Benchmark for InPO4·2H2O (P21/c)

Density. Calculations give 3.3 g/cm³ with r2SCAN meta-GGA. Measurements give 3.294 g/cm³ (β, monoclinic, calculated from X-ray cell) and 3.3 g/cm³ (β, monoclinic, calculated from X-ray cell).